Crystal; Space group; System; Theory; Remark; Result
ZrAu3; Pmmn; averaged over orientations, single crystal with fully diffuse surfaces, with the a axis shorter than b; RPBE + a Boltzmann size-effect model; "not checked against measurements; its bulk resistivity comes from a calculation that missed its lab check"; "square-wire resistivity at 295 K (5 nm wide) 66.3 μΩ cm; square-wire resistivity at 295 K (10 nm wide) 49.7 μΩ cm; square-wire resistivity at 295 K (20 nm wide) 41.7 μΩ cm; square-wire resistivity at 295 K (50 nm wide) 37.1 μΩ cm"
C54 TiSi₂; Fddd; top surface (100), transport along [011], monocrystalline, completely diffuse boundary scattering, a shortest and c longest lattice parameter; r2SCAN + a Boltzmann size-effect model; "not checked against measurements; its bulk resistivity comes from a calculation that missed its lab check"; "square-wire resistivity at 295 K (5 nm wide) 43.4 μΩ cm; square-wire resistivity at 295 K (10 nm wide) 27.2 μΩ cm; square-wire resistivity at 295 K (20 nm wide) 19.0 μΩ cm"
Al5W; P6322; (0001) top surface, current along [11-20], single crystal with fully diffuse surfaces; r2SCAN + a Boltzmann size-effect model; "not checked against measurements; its bulk resistivity comes from a calculation that missed its lab check"; "square-wire resistivity at 295 K (5 nm wide) 48.8 μΩ cm; square-wire resistivity at 295 K (10 nm wide) 29.9 μΩ cm; square-wire resistivity at 295 K (20 nm wide) 20.0 μΩ cm"
ZrIr; Cmcm; J ⟂ [101̄] within the (101) surface plane, single crystal, Fuchs-Sondheimer-type diffuse surfaces with p = 0; r2SCAN + a Boltzmann size-effect model; "not checked against measurements; its bulk resistivity comes from a calculation that missed its lab check"; "square-wire resistivity at 295 K (5 nm wide) 158 μΩ cm; square-wire resistivity at 295 K (10 nm wide) 101 μΩ cm; square-wire resistivity at 295 K (20 nm wide) 71.0 μΩ cm"
Al₅Mo; R3̄c; J ∥ [11̄00] on (112̄0), single crystal, Fuchs-Sondheimer-type diffuse surfaces with p = 0; r2SCAN + a Boltzmann size-effect model; "not checked against measurements; its bulk resistivity comes from a calculation that missed its lab check"; "square-wire resistivity at 295 K (5 nm wide) 69.3 μΩ cm; square-wire resistivity at 295 K (10 nm wide) 44.7 μΩ cm; square-wire resistivity at 295 K (20 nm wide) 32.1 μΩ cm"
gamma2′-AuCd; -; J ∥ [010] on (001), single crystal, Fuchs-Sondheimer-type diffuse surfaces with p = 0; r2SCAN + a Boltzmann size-effect model; "not checked against measurements; its bulk resistivity comes from a calculation that missed its lab check"; "square-wire resistivity at 295 K (5 nm wide) 26.0 μΩ cm; square-wire resistivity at 295 K (10 nm wide) 17.1 μΩ cm; square-wire resistivity at 295 K (20 nm wide) 12.5 μΩ cm"
B2 IrAl; Pm-3m; (110) top surface, current in that plane and perpendicular to [001], single crystal with fully diffuse surfaces; r2SCAN + a Boltzmann size-effect model; "not checked against measurements; its bulk resistivity comes from a calculation that missed its lab check"; "square-wire resistivity at 295 K (5 nm wide) 59.1 μΩ cm; square-wire resistivity at 295 K (10 nm wide) 33.2 μΩ cm; square-wire resistivity at 295 K (20 nm wide) 19.4 μΩ cm"
MgAg₂Zn; Fm3̄m; J ⟂ [110] within the (001) surface plane, single crystal, Fuchs-Sondheimer-type diffuse surfaces with p = 0; r2SCAN + a Boltzmann size-effect model; "not checked against measurements; its bulk resistivity comes from a calculation that missed its lab check"; "square-wire resistivity at 295 K (5 nm wide) 24.0 μΩ cm; square-wire resistivity at 295 K (10 nm wide) 14.2 μΩ cm; square-wire resistivity at 295 K (20 nm wide) 9.22 μΩ cm"
MnP-type NiSi; Pnma; J ∥ [11̄0] on (111), single crystal, Fuchs-Sondheimer-type diffuse surfaces with p = 0; r2SCAN + a Boltzmann size-effect model; "not checked against measurements; its bulk resistivity comes from a calculation that missed its lab check"; "square-wire resistivity at 295 K (5 nm wide) 30.8 μΩ cm; square-wire resistivity at 295 K (10 nm wide) 19.5 μΩ cm; square-wire resistivity at 295 K (20 nm wide) 13.8 μΩ cm"
MnP-type PdSi; Pnma; J ⟂ [010] within the (100) surface plane, single crystal, Fuchs-Sondheimer-type diffuse surfaces with p = 0; r2SCAN + a Boltzmann size-effect model; "not checked against measurements; its bulk resistivity comes from a calculation that missed its lab check"; "square-wire resistivity at 295 K (5 nm wide) 35.8 μΩ cm; square-wire resistivity at 295 K (10 nm wide) 26.9 μΩ cm; square-wire resistivity at 295 K (20 nm wide) 21.9 μΩ cm"
YNi₄Si; Cmmm; averaged over crystal orientations, single-crystalline, specularity p = 0, a axis shorter than b; r2SCAN + a Boltzmann size-effect model; "not checked against measurements; its bulk resistivity comes from a calculation that missed its lab check"; "square-wire resistivity at 295 K (5 nm wide) 38.7 μΩ cm; square-wire resistivity at 295 K (10 nm wide) 26.8 μΩ cm; square-wire resistivity at 295 K (20 nm wide) 20.8 μΩ cm; square-wire resistivity at 295 K (50 nm wide) 17.3 μΩ cm"
CaNiN; P42/mmc; averaged over orientations, single crystal with fully diffuse surfaces; RPBE + a Boltzmann size-effect model; "not checked against measurements; its bulk resistivity comes from a calculation that missed its lab check"; "square-wire resistivity at 295 K (5 nm wide) 458 μΩ cm; square-wire resistivity at 295 K (10 nm wide) 249 μΩ cm; square-wire resistivity at 295 K (20 nm wide) 144 μΩ cm; square-wire resistivity at 295 K (50 nm wide) 80.8 μΩ cm"
Mg₂Ni₃Si; R3̄m; J ⟂ [1̄21̄0] within the (101̄0) surface plane, single crystal, Fuchs-Sondheimer-type diffuse surfaces with p = 0; r2SCAN + a Boltzmann size-effect model; "not checked against measurements; its bulk resistivity comes from a calculation that missed its lab check"; "square-wire resistivity at 295 K (5 nm wide) 21.8 μΩ cm; square-wire resistivity at 295 K (10 nm wide) 14.1 μΩ cm; square-wire resistivity at 295 K (20 nm wide) 10.3 μΩ cm"
CsCl-type MgRh; Pm3̄m; J ∥ [101̄] on (111), single crystal, Fuchs-Sondheimer-type diffuse surfaces with p = 0; r2SCAN + a Boltzmann size-effect model; "not checked against measurements; its bulk resistivity comes from a calculation that missed its lab check"; "square-wire resistivity at 295 K (5 nm wide) 21.4 μΩ cm; square-wire resistivity at 295 K (10 nm wide) 12.6 μΩ cm; square-wire resistivity at 295 K (20 nm wide) 8.22 μΩ cm"
LiPd; P6̄m2; J ∥ [0001] on (112̄0), single crystal, Fuchs-Sondheimer-type diffuse surfaces with p = 0; r2SCAN + a Boltzmann size-effect model; "not checked against measurements; its bulk resistivity comes from a calculation that missed its lab check"; "square-wire resistivity at 295 K (5 nm wide) 95.7 μΩ cm; square-wire resistivity at 295 K (10 nm wide) 51.6 μΩ cm; square-wire resistivity at 295 K (20 nm wide) 29.4 μΩ cm"
WAlB; Cmcm; monocrystalline, zero surface specularity, mean over crystallographic orientations; r2SCAN + a Boltzmann size-effect model; "not checked against measurements; its bulk resistivity comes from a calculation that missed its lab check"; "square-wire resistivity at 295 K (5 nm wide) 97.7 μΩ cm; square-wire resistivity at 295 K (10 nm wide) 63.6 μΩ cm; square-wire resistivity at 295 K (20 nm wide) 46.2 μΩ cm; square-wire resistivity at 295 K (50 nm wide) 35.9 μΩ cm"
YNi₂Si₂; I4/mmm; J ⟂ [010] within the (100) surface plane, single crystal, Fuchs-Sondheimer-type diffuse surfaces with p = 0; r2SCAN + a Boltzmann size-effect model; "not checked against measurements; its bulk resistivity comes from a calculation that missed its lab check"; "square-wire resistivity at 295 K (5 nm wide) 23.5 μΩ cm; square-wire resistivity at 295 K (10 nm wide) 17.8 μΩ cm; square-wire resistivity at 295 K (20 nm wide) 14.7 μΩ cm"
L21 MgNi₂Sn; -; monocrystalline, zero surface specularity, mean over crystallographic orientations; PBEsol + a Boltzmann size-effect model; "not checked against measurements; its bulk resistivity comes from a calculation that missed its lab check"; "square-wire resistivity at 295 K (5 nm wide) 25.4 μΩ cm; square-wire resistivity at 295 K (10 nm wide) 17.0 μΩ cm; square-wire resistivity at 295 K (20 nm wide) 12.6 μΩ cm; square-wire resistivity at 295 K (50 nm wide) 9.87 μΩ cm"
Mo₃B₂; P4/mbm; J ∥ [001] on (100), single crystal, Fuchs-Sondheimer-type diffuse surfaces with p = 0; r2SCAN + a Boltzmann size-effect model; "not checked against measurements; its bulk resistivity comes from a calculation that missed its lab check"; "square-wire resistivity at 295 K (5 nm wide) 51.3 μΩ cm; square-wire resistivity at 295 K (10 nm wide) 39.2 μΩ cm; square-wire resistivity at 295 K (20 nm wide) 33.0 μΩ cm"
CrB-type ScSi; Cmcm; (100) top surface, current along [001], single crystal with fully diffuse surfaces; r2SCAN + a Boltzmann size-effect model; "not checked against measurements; its bulk resistivity comes from a calculation that missed its lab check"; "square-wire resistivity at 295 K (5 nm wide) 16.3 μΩ cm; square-wire resistivity at 295 K (10 nm wide) 12.5 μΩ cm; square-wire resistivity at 295 K (20 nm wide) 10.6 μΩ cm"
ZrP; Fm3̄m; J ⟂ [101̄] within the (111) surface plane, single crystal, Fuchs-Sondheimer-type diffuse surfaces with p = 0; r2SCAN + a Boltzmann size-effect model; "not checked against measurements; its bulk resistivity comes from a calculation that missed its lab check"; "square-wire resistivity at 295 K (5 nm wide) 47.4 μΩ cm; square-wire resistivity at 295 K (10 nm wide) 36.9 μΩ cm; square-wire resistivity at 295 K (20 nm wide) 32.0 μΩ cm"
rocksalt SnAs; Fm3̄m; monocrystalline, zero surface specularity, mean over crystallographic orientations; r2SCAN + spin-orbit coupling + a Boltzmann size-effect model; "not checked against measurements; its bulk resistivity comes from a calculation that missed its lab check; the phonons aren't converged"; "square-wire resistivity at 295 K (5 nm wide) 30.2 μΩ cm; square-wire resistivity at 295 K (10 nm wide) 19.6 μΩ cm; square-wire resistivity at 295 K (20 nm wide) 14.4 μΩ cm; square-wire resistivity at 295 K (50 nm wide) 11.4 μΩ cm"
LiPd₂Sn; Fm3̄m; J ∥ [110] on (001), single crystal, Fuchs-Sondheimer-type diffuse surfaces with p = 0; r2SCAN + a Boltzmann size-effect model; "not checked against measurements; its bulk resistivity comes from a calculation that missed its lab check; the phonons aren't converged; the lattice has imaginary phonons at 295 K in one or more functionals"; "square-wire resistivity at 295 K (5 nm wide) 27.0 μΩ cm; square-wire resistivity at 295 K (10 nm wide) 18.1 μΩ cm; square-wire resistivity at 295 K (20 nm wide) 13.5 μΩ cm"
AuAl; P2₁/m; monocrystalline, zero surface specularity, mean over crystallographic orientations; PBEsol + a Boltzmann size-effect model; "not checked against measurements; its bulk resistivity comes from a calculation that missed its lab check"; "square-wire resistivity at 295 K (5 nm wide) 42.5 μΩ cm; square-wire resistivity at 295 K (10 nm wide) 27.1 μΩ cm; square-wire resistivity at 295 K (20 nm wide) 19.2 μΩ cm; square-wire resistivity at 295 K (50 nm wide) 14.6 μΩ cm"